Simulation summary

Task: estimate the DFT-PBEsol result for the magnesium cadmium zinc telluride Mg<sub>2</sub>Cd<sub>3</sub>ZnTe<sub>6</sub> in P-4m2.
Answer: Debye temperature Θ<sub>D</sub> from the average sound velocity 173.6 K

Task: estimate the DFT-PBEsol result for BeZn<sub>3</sub>SSe<sub>3</sub> in P3m1.
Answer: Debye temperature Θ<sub>D</sub> from the average sound velocity 319.5 K

Q: What does DFT-PBEsol give for intermetallic Sr<sub>2</sub>PdAl in R3m?
A: The Debye temperature Θ<sub>D</sub> from the average sound velocity is 134.9 K.

Task: estimate the DFT-PBEsol result for ordered Cs<sub>0.5</sub>K<sub>0.5</sub>Li<sub>2</sub>As<sub>0.5</sub>P<sub>0.5</sub> in Pmm2.
Answer: Debye temperature Θ<sub>D</sub> from the average sound velocity 246.3 K

Task: estimate the DFT-PBEsol result for Cs<sub>2</sub>Na<sub>2</sub>ZrS<sub>3</sub>Se in P1.
Answer: Debye temperature Θ<sub>D</sub> from the average sound velocity 126.7 K

Q: What does SOGGA give for RbVOCl4 in C2?
A: The Debye temperature Θ<sub>D</sub> from the average sound velocity is 147.6 K.

Task: estimate the DFT-PBEsol result for Li2HgSiSe4 in I-42m.
Answer: Debye temperature Θ<sub>D</sub> from the average sound velocity 197.2 K

Q: What does DFT-PBEsol give for Ge3SiO8 in Pmmm?
A: The Debye temperature Θ<sub>D</sub> from the average sound velocity is 806.9 K.

Q: What does DFT-PBEsol give for MgPbHgSnTe<sub>4</sub> in P2/m?
A: The Debye temperature Θ<sub>D</sub> from the average sound velocity is 166.8 K.

Q: What does DFT (LDA) give for CsLiSe in P4/nmm?
A: The Debye temperature Θ<sub>D</sub> from the average sound velocity is 197.9 K.

Q: What does MACE-MPA-0 (machine-learned potential) give for Pt3Se2S6 in P1?
A: The Debye temperature Θ<sub>D</sub> from the average sound velocity is 282.7 K.

Q: What does DFT-PBEsol give for the cesium silver selenide CsAg<sub>3</sub>Se<sub>2</sub> in P-3m1?
A: The Debye temperature Θ<sub>D</sub> from the average sound velocity is 124.3 K.

Task: estimate the hybrid DFT (HSE06) result for intermetallic TiAuGa<sub>2</sub> in P4/mmm.
Answer: Debye temperature Θ<sub>D</sub> from the average sound velocity 298.6 K

Task: estimate the rVV10 result for RbTaSBr<sub>4</sub> in C2.
Answer: Debye temperature Θ<sub>D</sub> from the average sound velocity 136.0 K

Task: estimate the DFT (LDA) result for BaPd2 in P6/mmm.
Answer: Debye temperature Θ<sub>D</sub> from the average sound velocity 210.1 K

Q: What does DFT (r2SCAN) give for intermetallic AgAl<sub>3</sub> in Cmcm?
A: The Debye temperature Θ<sub>D</sub> from the average sound velocity is 315.6 K.

Q: What does HSEsol give for intermetallic MnNbAl in P6<sub>3</sub>/mmc?
A: The Debye temperature Θ<sub>D</sub> from the average sound velocity is 461.7 K.

Task: estimate the hybrid DFT (HSE06) result for PdAu2In in P4/mmm.
Answer: Debye temperature Θ<sub>D</sub> from the average sound velocity 170.8 K

Task: estimate the hybrid DFT (HSE06) result for intermetallic TaPd in P4/mmm.
Answer: Debye temperature Θ<sub>D</sub> from the average sound velocity 299.0 K

Task: estimate the DFT-PBEsol result for intermetallic MnRu<sub>2</sub>Bi in Fm-3m.
Answer: Debye temperature Θ<sub>D</sub> from the average sound velocity 336.2 K

Q: What does DFT-PBEsol give for CGe<sub>3</sub>Si<sub>8</sub> in P3m1?
A: The Debye temperature Θ<sub>D</sub> from the average sound velocity is 511.0 K.

Task: estimate the MACE-MPA-0 (machine-learned potential) result for Ba<sub>3</sub>Sc<sub>2</sub>ZrS<sub>5</sub>O<sub>4</sub> in P1.
Answer: Debye temperature Θ<sub>D</sub> from the average sound velocity 322.8 K

Task: estimate the DFT-PBEsol result for Ge<sub>3</sub>Si<sub>2</sub>C in P3m1.
Answer: Debye temperature Θ<sub>D</sub> from the average sound velocity 457.0 K

Task: estimate the DFT-PBEsol result for the rubidium potassium niobium oxide Rb<sub>2</sub>KNbO<sub>4</sub> in I-42m.
Answer: Debye temperature Θ<sub>D</sub> from the average sound velocity 195.8 K

Q: What does DFT-PBEsol give for Sc<sub>2</sub>O<sub>2</sub>Se in P-3m1?
A: The Debye temperature Θ<sub>D</sub> from the average sound velocity is 543.5 K.

Q: What does DFT-PBEsol give for YSc2N in R-3m?
A: The Debye temperature Θ<sub>D</sub> from the average sound velocity is 368.6 K.

Task: estimate the PET-MAD-S 1.6 (machine-learned potential) result for Al<sub>6</sub>AsSb<sub>5</sub> in Pmm2.
Answer: Debye temperature Θ<sub>D</sub> from the average sound velocity 287.8 K

Task: estimate the DFT-PBEsol result for GePb2Te3 in P-3m1.
Answer: Debye temperature Θ<sub>D</sub> from the average sound velocity 212.9 K

Q: What does PET-OMAD-S (machine-learned potential) give for the indium gallium aluminum antimonide In<sub>3</sub>Ga<sub>2</sub>AlSb<sub>6</sub> in C222?
A: The Debye temperature Θ<sub>D</sub> from the average sound velocity is 216.6 K.

Q: What does DFT-PBEsol give for intermetallic VRh<sub>2</sub>Pt in Ama2?
A: The Debye temperature Θ<sub>D</sub> from the average sound velocity is 431.1 K.

Task: estimate the DFT-PBEsol result for intermetallic TaW in P4/nmm.
Answer: Debye temperature Θ<sub>D</sub> from the average sound velocity 315.1 K

Task: estimate the DFT-PBEsol result for the magnesium mercury zinc sulfide Mg<sub>2</sub>HgZn<sub>3</sub>S<sub>6</sub> in P3m1.
Answer: Debye temperature Θ<sub>D</sub> from the average sound velocity 285.6 K